r²SCAN+rVV10+SOC run on hafnium zirconium carbide (HfZr2C3) (P-3m1), (10-10)-oriented surface, thickness t = 5.7 Å finished: surface energy = 4.15 J/m²
BEEF-vdW run on Ni3InSn2 (P6/mmm), neutral Sn vacancy, 36-atom cell, from the pure elements finished: formation energy = 1.87 eV
PBEsol run on tungsten molybdenum nitride (W2MoN3) (P-6m2), N_i× defect, 24 atoms/cell finished: largest shift of a host atom = 0.476 Å
PET-MAD-S 1.6 (machine-learned potential) run on Cu2HgSnSeTe3 (Cm), S_Se defect, substituted fraction x = 1/4 finished: substitution energy = -0.05 eV
r²SCAN+SOC run on zirconium niobium nitride (ZrNb5N6) (P-6m2) finished: density of states within about 0.4 eV of the Fermi level = 0.237 states/eV per atom
PBEsol run on magnesium nickel hydride (MgNi2H3) (Cmce), (1 1 0)-oriented surface, thickness t = 4.0 Å finished: surface energy = 1.12 J/m²
DD-r²SCANH run on potassium niobium bismuth oxide (K3Nb2BiO9) (P-3m1), V_K× defect (site 2 of 2), 30 atoms/cell finished: calculated gap between filled and empty levels = 0.000 eV, net spin moment of the cell = 1 μB, largest spin moment on one atom = 0.161 μB
PBEsol run on HfTi4N4 (I4/m), (001) surface, 8.4 Å film finished: calculated band gap = 0.00 eV